Q: What does LAK on r2SCAN geometries give for an O atom (bonded to 2 Ga and 1 Zn; to 2 In, 1 Ga and 1 Zn without the defect; 1.83 Å from the defect) at an O vacancy holding one H (charge -1; as H on metal; the missing O was bonded to 1 In, 1 Ga and 2 Zn; nearest metals Zn at 1.6 Å, Zn at 1.9 Å, Ga at 2.2 Å, In at 2.6 Å and Ga at 3.0 Å) in amorphous phase of InGaZnO4 (3 K/ps quench) (remark: such values missed their lab check; a learned potential made the glass; metals trap two of the electrons, and in HSE06 such forms are almost never as stable as charge +1; the sign means little, as η is near 1)?
A: The ¹⁷O quadrupole coupling C_Q (eQV_zz/h) is 2.83 MHz.